Formula & Symmetry & Case & Functional & Cell volume per atom [Å³/atom] \\
\hline
trigonal ordered AlAs$_{0.5}$Sb$_{0.5}$ & P3m1, trigonal & under an applied pressure of 0.5 GPa & DFT-PBEsol & 25.7 \\
MgCuAl & Imma & - & SevenNet-0 (machine-learned potential) & 16.0 \\
hexagonal ordered SrAgP$_{0.5}$As$_{0.5}$ & P-6m2, hexagonal & under an applied pressure of 2 GPa & r2SCAN0 & 23.2 \\
rhombohedral Ba$_{3}$MgC$_{4}$N$_{8}$ & R-3m, rhombohedral & - & DFT-PBEsol & 17.1 \\